When the gas-phase dissociative electron attachment e⁻ + GaHMeCl → GaMeCl + H⁻ is calculated with CCSD(T)//ωB97X-D3(BJ) (remark: not checked against measurements), the 0 K thermochemical limit for the reaction is 2.64 eV. We ran B2GP-PLYP-D3(BJ)//ωB97X-D3(BJ) on the gas-phase dissociative ionization e⁻ + HfEtCl3 → HfEtCl2⁺ (rearranged) + Cl + 2 e⁻ (remark: not checked against measurements) and found that its 0 K thermochemical limit for the reaction is 12.17 eV. When the gas-phase ion-pair formation e⁻ + ZrCpCl → ZrCp⁺ + Cl⁻ + e⁻ is calculated with ωB97M-V//ωB97X-D3(BJ) (remark: not checked against measurements), the 0 K thermochemical limit for the reaction is 7.39 eV. We ran B2GP-PLYP-D3(BJ)//ωB97X-D3(BJ) on the gas-phase dissociative ionization e⁻ + PMe2(NCO) → PMe2⁺ + NCO + 2 e⁻ (remark: not checked against measurements) and found that its 0 K thermochemical limit for the reaction is 11.87 eV.